Simulation summary

At the r2SCAN+rVV10 level, CuCrAs2Se6 (C2) shows a crystallographic density Dx of 5.30 g/cm³, an energy relative to competing phases of 113 meV per atom and a cohesive energy per atom of 3.25 eV atom⁻¹.

According to r2SCAN+rVV10, CdSe2O5 (C2/c) has an E_form of -1.02 eV atom⁻¹. In experiments on CdSe2O5 (phase not stated), the formation enthalpy is -827.7 kJ/mol (298 K, approximate, derived from dissolution enthalpy, acid solution calorimetry).

At the r2SCAN+rVV10 level, PbSBr (C2/m) shows a crystallographic density Dx of 5.91 g/cm³ and a cohesive energy per atom of 3.28 eV atom⁻¹.

According to r2SCAN, the CeAuGe (20-23) surface (P63mc) has a surface energy per unit area of 1.20 J/m².

According to r2SCAN with the RPA's correction, a neutral N vacancy in dihafnium nitride (P42/mnm) has a RPA-corrected vacancy formation energy of the most electronegative element of 3.54 eV.

At the r2SCAN level, dicalcium germanate (Fd-3m) shows a lowest formation energy of an AB + BA antisite defect pair of 2.62 eV.

According to r2SCAN, against HSE06's band edges, a S interstitial in orthorhombic yttrium tungstate (Pbcn) has a defect donor level below the conduction band edge of 3.86 eV, an acceptor transition level relative to the valence band maximum of 4.23 eV and an energy separation between the deepest defect level and the nearest band edge of 2.29 eV.

According to PBEsol, Lu7Ni2Te2 (Imm2) has a bulk elastic modulus of 71 GPa.

According to r2SCAN0, Hf7OsO16 (Fm-3m) has a calculated Eg of 4.55 eV.

At the r2SCAN+U level, Pr2NiO4 (I4/mmm) (remark: 4f moments left out) shows a net magnetization of 0.00 μB/atom.

According to r2SCAN, Th2Cu2Sn (P4/mbm) has a crystallographic density Dx of 10.36 g/cm³, an energy relative to competing phases of 18 meV per atom, a cohesive energy per atom of 4.96 eV atom⁻¹ and a DOS at the Fermi level of 0.75 per eV per atom.

According to r2SCAN, the Pd4Ag3 (10-17) surface (R-3m) has an E_vac − EF of 4.87 eV.